As measured, GeO2 (rutile, P42/mnm) has a band gap of 4.68 eV. According to HSE, GeO2 (space group Pna21) has a theoretical bandgap energy of 5.67 eV.
At the MACE-MPA-0 (machine-learned potential) level, ilmenite-type CuVO<sub>3</sub> (space group R-3) shows an atomic volume of 10.5 Å³ per atom.
At the HSE level, Al1 Ni1 Rh2 (space group P4/mmm) shows an incompressibility of 232 GPa.
According to vdW-DF-C09, CaN2 (space group I4/mmm) has a theoretical bandgap energy of 0.00 eV.
At the LAK level, TaPt2 (space group I4/mmm) shows a DOS near E<sub>F</sub> (about ±0.4 eV) of 0.342 states/eV per atom.
According to SG4, F5 In1 K2 (space group P4/mmm) has an atomic volume of 20.3 Å³ per atom.
At the BEEF-vdW level, Li1 Pd1 Si1 Y1 (space group F-43m) shows an E<sub>form</sub> of -0.66 eV atom⁻¹.
At the GGA-PBEsol level, Li4AuI2Cl (space group P2/m) shows an atomic volume of 21.5 Å³ per atom.
At the HSE12s level, Fe1 Hg1 N1 Ni2 (space group P4/mmm) (remark: doubtful) shows a magnetic moment per atom of 0.41 Bohr magnetons per atom.
According to r²SCAN, ZnB2SiO6 (space group R-3) has an E<sub>form</sub> of -2.46 eV atom⁻¹.
According to SevenNet-l3i5 (machine-learned potential), Ba2 Hf1 P4 Rh2 Ti1 (space group C222) has an E<sub>form</sub> of -1.12 eV atom⁻¹.
According to HSE, Ba1 La1 N1 (space group P4/nmm) (remark: doubtful: differences from other cells or methods may come from unequal k-meshes, smearings or other settings; without LO-TO splitting) has a maximum zone-center phonon frequency (no LO-TO splitting) of 383 1/cm.
At the GGA-PBEsol level, Al1 Nb1 O4 (space group Pnc2) (remark: without LO-TO splitting) shows a maximum zone-center phonon frequency (no LO-TO splitting) of 865 1/cm.
At the GGA-PBEsol level, Be2 S2 Se1 Te3 Zn4 (space group C2) shows a CBM effective mass of 0.17 m0.
At the WC level, Ga1 Mg1 Ru1 (space group Cmcm) shows an atomic volume of 15.8 Å³ per atom.
According to evGW@r2SCAN, As1 B3 P1 Sb1 (space group P3m1) (at 2 gigapascals) has a theoretical direct gap E<sub>g</sub>,dir of 2.468 eV.
At the r²SCAN level, Mg2 P3 Sb1 Si2 (space group C2) shows a hole eff. mass (directional harmonic avg.) of 0.320 m0.
At the HISS level, Au3Co2NiO6 (space group C2/m) (remark: not the ground state) shows a magnetic moment per atom of 0.08 Bohr magnetons per atom.
At the HSE level, La2CuOsSi6 (space group Amm2) shows a DOS near E<sub>F</sub> (about ±0.4 eV) of 0.268 states/eV per atom and a maximum zone-centre vibrational frequency of the computational cell of 419.9 1/cm.
According to sX-LDA, Pt2 Si2 Ti1 Zr1 (space group P-4m2) (remark: without LO-TO splitting) has a maximum zone-center phonon frequency (no LO-TO splitting) of 366 1/cm.
According to r2SCAN+rVV10, Ge2 Rh2 Ti1 (space group I4/mmm) has a DOS near E<sub>F</sub> (about ±0.2 eV) of 0.547 states/eV per atom.
At the MACE-MPA-0 (machine-learned potential) level, Bi1 Pt1 Te1 (space group Pmn2<sub>1</sub>) (remark: without LO-TO splitting) shows a maximum zone-center phonon frequency (no LO-TO splitting) of 144 1/cm.
At the r2SCAN-L level, Co2 Ge2 Zr1 (space group I4/mmm) (under biaxial strain of -0.8% in the (110) plane) shows a DOS near E<sub>F</sub> (about ±0.2 eV) of 0.614 states/eV per atom.
Experiment gives unstrained KF (Fm-3m) a band gap of 10.8 eV. According to GGA-PBEsol, KF (space group Fm-3m) (+0.8% biaxial strain in the (111) plane) has a theoretical direct gap E<sub>g</sub>,dir of 6.074 eV.
At the GGA-PBEsol level, In3 N2 P1 Sc6 (space group C2/m) (remark: without LO-TO splitting) shows a maximum zone-center phonon frequency (no LO-TO splitting) of 456 1/cm.
According to MACE-MPA-0 (machine-learned potential), Co3 Fe2 Mn1 (space group P4/mmm) (+2.4% biaxial strain in (110), no Poisson relaxation) (remark: without LO-TO splitting) has a maximum zone-center phonon frequency (no LO-TO splitting) of 244 1/cm.
According to r²SCAN, As1 Bi1 P1 Sb1 Sc4 (space group P2/m) has an E<sub>form</sub> of -1.21 eV atom⁻¹.
According to GGA-PBEsol, B2Se3 (space group Cmc21) has a frequency of the lowest Γ-point optical mode (negative values denote imaginary frequencies) of 92.25 1/cm, an average electronic part of the relative permittivity of 8.902 and a polarization-averaged long-wavelength refractive index of 2.984.
According to PET-MAD-S 1.6+D3(BJ) (machine-learned potential), Cs3 P1 S3 (space group R3m) has an atomic volume of 33.2 Å³ per atom.
At the BLYP level, C4 Mo1 Si1 V2 (space group P3m1) (remark: doubtful: it includes the strain energy of another functional's geometry) shows an E<sub>form</sub> of 0.03 eV atom⁻¹.
According to GGA-PBEsol, Al2 Fe1 Ni1 (space group P4/mmm) (lattice parameters set to FePdAl<sub>2</sub> values) (remark: without LO-TO splitting) has a maximum zone-center phonon frequency (no LO-TO splitting) of 327 1/cm.
According to GGA-PBEsol, NiZrO3 (space group R-3) has an elastic stiffness c44 of 67.91 GPa, a maximum zone-centre vibrational frequency of the computational cell of 638.0 1/cm, a largest local spin magnetic moment μ<sub>spin</sub> of 1.559 Bohr magnetons, a polycrystalline Poisson's ratio ν (Hill average) of 0.344, a v<sub>L</sub> (polycrystal) of 6.572 km s⁻¹ and a v<sub>t</sub> (polycrystal) of 3.201 km s⁻¹.